First-principles data

the 180° domain wall on (010) in polar orthorhombic (Pca21) HfO2 (with the tetragonal pattern reversed and the polar layers in register, which is locally Pbca, at -2% biaxial strain across the polar axis) was studied in LDA on r²SCAN+rVV10 geometries (remark: not checked against measurements), where its domain-wall energy equals -74.7 mJ/m² and its domain-wall migration barrier for a one-step shift of the whole wall, with O staying in its cation tetrahedron equals 482.9 mJ/m². Within RPBE ΔSCF on r²SCAN+rVV10 geometries, a C atom (in C4H11NSi; bonded to 3 H and C; C-C 1.52 Å) of reacted SiH3(NEt2) (split into C4H11NSi (on Al and Ru) and 2 × H (on Ru)) on clean RuAl(110) surface (at a coverage of 1.00/nm²) (remark: not checked against measurements; other products may be lower; the hole is probably overscreened in this small cell; a charge-transfer final state, so the main line may lie higher) is found to have a core-level C 1s binding-energy shift (relative to C bonded to 3 H and C in gaseous SiH3(NEt2), after adding the adsorbate-free surface's work function) of -0.51 eV. Within r²SCAN ΔSCF, a Zn atom (neighbours O at 1.89, 1.93, 2.09 and 2.23 Å; nearest metal Zn at 2.91 Å; 2.14 Å from the defect) at an O vacancy (charge +2; the missing O was bonded to 1 In, 1 Ga and 2 Zn; nearest metals Zn at 2.1 Å, Zn at 2.2 Å, Ga at 2.2 Å, In at 2.3 Å and Ga at 2.9 Å) in amorphous InGaZnO4 (cooled at 3 K/ps) (remark: not checked against measurements; a learned potential made the glass; without the cell's charged background, about 0.2 eV higher per unit of positive charge) is found to have a zinc 2p core-level binding energy minus its mean value in the film without defects of 0.45 eV. Within scalar-relativistic r²SCAN, a neutral Ti atom interacting with a neutral W atom in vacuum (pair potential normalized to the Coulomb repulsion of the bare nuclei, lowest electronic state obtained) (remark: not checked against measurements; r2SCAN's free Ti atom has a configuration that isn't the lowest in CCSD(T); lacks spin-orbit coupling, which matters here) is found to have a Coulomb screening factor for atoms 1.6 Å apart of 0.000104, a Coulomb screening factor for atoms 1.8 Å apart of -0.000142 and a Coulomb screening factor for atoms 2 Å apart of -0.000213. Within harmonic transition-state theory on rev-vdW-DF2, breakdown of Mo(PF₂)(PF₃)₂ already adsorbed on molybdenum (110) into Mo(PF₂)(PF₃)* and PF₃* (remark: this method missed its lab check on barriers; further bonds break past the saddle) is found to have a decadic logarithm of the forward rate coefficient in s⁻¹ at 200 °C of 8.5, a decadic logarithm of the forward rate coefficient in s⁻¹ at 300 °C of 9.2, a decadic logarithm of the forward rate coefficient in s⁻¹ at 400 °C of 9.7 and a log10 of the reverse rate constant in s⁻¹ at 300 °C, per site at unit coverages of 2.6. Within r²SCAN + T-matrix and Boltzmann transport, C on N's site in β-Si3N4 [P63/m] (2c (on the threefold axis) N site, charge -1, no free-carrier scattering, averaged over directions) (remark: this method missed its lab check on dopants that give free carriers; the defect's scattering is probably a little low; the change in the bonds probably reaches beyond the atoms calculated; this method makes the pure crystal's conductivity far too high) is found to have a lattice thermal conductivity at 300 K for a defect concentration of 1 × 10¹⁷ cm⁻³ of 205 W/(m·K), a lattice thermal conductivity κ_L (300 K, 1e18 defects/cm³) of 205 W/(m·K), a phonon thermal conductivity at 300 K and a defect density of 1 × 10¹⁹ cm⁻³ of 202 W/(m·K), a lattice thermal conductivity κ_L (300 K, 1e20 defects/cm³) of 181 W/(m·K) and a κ_L at 300 K with 1 × 10²¹ defects/cm³ of 111 W/(m·K). Substitutional Ga on the Si site in 4H-silicon carbide [P6₃mc, #186] (4H polytype, -1 charge state at the silicon h site) was studied in r²SCAN, where its on-site force constant of Ga along the softest direction equals 18.5 eV/Å², its middle eigenvalue of the on-site force-constant matrix of Ga equals 19.3 eV/Å² and its on-site spring constant k_max of gallium in the direction of greatest stiffness equals 19.3 eV/Å². Cu_Mo defect in a free-standing 2H-MoTe₂ monolayer was studied in HSE (remark: not checked against measurements), where its neutral defect formation energy E_f with respect to fcc copper and bcc molybdenum equals 3.49 eV. trigonal NiCuSb₂ [P3̄m1, #164] was studied in r²SCAN (remark: not checked against measurements), where its a-axis ρ₀λ figure of merit in the constant-mean-free-path approximation equals 10.3 ×10⁻¹⁶ Ω m², its c-axis ρ₀λ figure of merit in the constant-mean-free-path approximation equals 15.6 ×10⁻¹⁶ Ω m² and its orientation-averaged ρ₀λ figure of merit in the constant-mean-free-path approximation equals 11.6 ×10⁻¹⁶ Ω m². Within r²SCAN+rVV10//rev-vdW-DF2, the reaction OH* → H* + O* on Co/Si-terminated CoSi(100) precovered with 15.4 Si per nm² (lateral cell area: 1.17 nm²) (remark: the same calculation in rev-vdW-DF2 missed its lab check on clean surfaces' barriers; the barrier may be too high, as the path starts above the reactants' lowest state; the surface itself rearranges; the slab's lower magnetic state isn't used) is found to have a ΔE_TS relative to the clean surface (gas-phase reference for both) of -0.50 eV. Within r²SCAN+rVV10, the reaction TiCl4 → TiCl3* + Cl* (dissociative adsorption) on clean W(110) (lateral cell area of 1.13 nm²) (remark: other bonds change too) is found to have a zero-point energy correction to the reaction energy from the separated reactants to the product of 0.02 eV. adsorbed TaBr₂ on Al-terminated Al₃Ta(110) was studied in r²SCAN+rVV10//rev-vdW-DF2 (remark: the same calculation in rev-vdW-DF2 missed its lab check), where its formation energy relative to Ta(s), HBr(g) and H₂(g) equals -2.50 eV. Within r²SCAN + Boltzmann transport with a constant mean free path, orthorhombic Hf₃AlN [Cmcm, #63] (crystal structure from r2SCAN, cell edges a, c, b in order of increasing length) (remark: not checked against measurements) is found to have a three-axis average of the transverse orbital MR at a field-mean free path product of 100 T nm of 1.8 %, a three-axis average of the transverse orbital MR at a field-mean free path product of 1000 T nm of 52 %, an ordinary (orbital) longitudinal magnetoresistance averaged over three axes at a field–mean-free-path product of 100 T nm of 0.73 % and an ordinary (orbital) longitudinal magnetoresistance averaged over three axes at a field–mean-free-path product of 1000 T nm of 17 %. Within detailed balance with unit sticking on rev-vdW-DF2, SiCl₃CH₃ adsorbate on IrSi(011) with Si termination, indexed with axes b < a < c (remark: this method missed its lab check on binding energies) is found to have a log10 of the desorption rate constant in s⁻¹ at 200 °C of 11.5, a log10 of the desorption rate constant in s⁻¹ at 300 °C of 12.2 and a log10 of the desorption rate constant in s⁻¹ at 400 °C of 12.7. Within RPBE//rev-vdW-DF2, H₂(ads) on H-precovered Ru(0001) with an H areal density of 13.8 × 10^14 cm⁻² (lateral cell area: 1.02 nm²) (remark: the same calculation in rev-vdW-DF2 missed its lab check on clean surfaces; it may split as it lands) is found to have an adsorption energy relative to that on the clean surface (positive = destabilized) of 0.32 eV. the gas-phase reaction Te(OH)2 → Te(OH) + OH was studied in a collision-limit estimate on PBE0-D3(BJ) (remark: not checked against measurements), where its log10 of the upper-bound first-order rate constant (s⁻¹) in the high-pressure limit at 200 °C equals -12.8, its log10 of the upper-bound first-order rate constant (s⁻¹) in the high-pressure limit at 300 °C equals -7.5 and its log10 of the upper-bound first-order rate constant (s⁻¹) in the high-pressure limit at 400 °C equals -3.8. Within ωB97M-V//ωB97X-D3(BJ), gaseous P(NMe2) (name: (dimethylamido)phosphorus) is found to have an electronic energy of the triplet state with respect to the singlet state of 0.22 eV. Within ωB97M-V/SMD//B3LYP-D4, the aqueous cleavage of the Si-O bond of Si(OH)F2-OSiH3 (a cluster model of SiO2) by NH2O⁻ (3 further explicit waters, etchant at 1 mol/L, associative path) (remark: this method missed its lab check) is found to have a maximum Gibbs energy rise from the reactants or any minimum to a later transition state at 25 °C of 74.1 kJ mol⁻¹ and a log10 of the per-bond transition state theory rate in s⁻¹ at 25 °C in 1 M etchant of -0.2. Within RPBE//r²SCAN+rVV10, the reaction Co* + 2 Cl* + Hhfac(g) → Co vacancy + CoCl(hfac)(g) + HCl(g) at a top Co atom (originally bonded to 5 Cl) on CoCl₂ (101̄4) surface (A = 1.49 nm² per surface cell) (remark: r2SCAN+rVV10 missed its lab check on which materials etch) is found to have an overall ΔE per removed atom of 0.75 eV. Within r²SCAN+rVV10, P21/c-phase Hf₀.₅Zr₀.₅O₂ with an uncompensated oxygen-vacancy concentration of 3.12% of oxygen sites (Hf₁₆Zr₁₆O₆₂ SQS supercell, one configuration, matched to the polar phase's (111) plane at +2% biaxial strain, own lowest-energy orientation) (remark: not checked against measurements) is found to have a shortest edge length of the pseudo-cubic unit cell of 4.948 angstrom, a pseudocubic lattice parameter b_pc, with a_pc ≤ b_pc ≤ c_pc of 5.100 angstrom and a longest pseudocubic axis of 5.319 angstrom. Within r²SCAN, a Zn atom (bonded to 4 O; 3.68 Å from the defect) at an O vacancy holding two H (charge +2; as one H on metal and a hydroxyl; the missing O was bonded to 1 Ga and 2 Zn; nearest metals Ga at 1.8 Å, Zn at 1.9 Å, Zn at 2.9 Å, Ga at 3.3 Å and Zn at 3.4 Å) in amorphous In-Ga-Zn-O (In:Ga:Zn = 1:1:4) (remark: not checked against measurements; a learned potential made the glass; without the cell's charged background, about 0.2 eV higher per unit of positive charge; with the core hole its sign may differ) is found to have an initial-state Zn 1s binding energy relative to the average for zinc in the defect-free film of -0.14 eV and an initial-state Zn 1s core-level binding energy shift relative to the same atom in the defect-free structure of 0.04 eV. polar orthorhombic (Pca21) ZrO2 with Al on 3.12% of the cation sites, Sc on 3.12% of the cation sites and compensating vacancies on 1.56% of the O sites (stress-free, one quasi-random Zr30AlScO63 cell, uniform polarization reversal through the tetragonal structure) was studied in GGA-PBEsol (remark: not checked against measurements), where its energy barrier to polarisation reversal, ΔE_b equals 39.2 meV per formula unit, its energy difference between the reversed and initial states at fixed dopant positions equals 29.4 meV per formula unit and its c-axis spontaneous polarization, half the polarization change on switching equals 48.0 μC/cm2. 1T-RhTe2 [P-3m1] (r2SCAN structure) was studied in PBEsol + Boltzmann transport with a constant mean free path (remark: the same calculation in r2SCAN missed its lab check; without dispersion, so weakly bound layers or chains may lie too far apart), where its ordinary R_H (B ∥ a, B → 0, 295 K) equals 1.19 ×10⁻¹⁰ m³/C, its low-field ordinary Hall coefficient R_H at 295 K for B ∥ c equals 3.62 ×10⁻¹⁰ m³/C and its ordinary ⟨R_H⟩ (295 K, B → 0, orientation average) equals 2.00 ×10⁻¹⁰ m³/C. ScOs2 [P63/mmc] (averaged over orientations, single crystal with fully diffuse surfaces) was studied in RPBE + a Boltzmann size-effect model (remark: not checked against measurements; its bulk resistivity comes from a calculation that missed its lab check; the mean free path is too short for Boltzmann transport to be reliable), where its film resistivity ρ at t = 5 nm, T = 295 K equals 96.2 μΩ cm, its film resistivity ρ at t = 10 nm, T = 295 K equals 88.6 μΩ cm, its film resistivity ρ at t = 20 nm, T = 295 K equals 85.0 μΩ cm and its film resistivity ρ at t = 50 nm, T = 295 K equals 83.0 μΩ cm.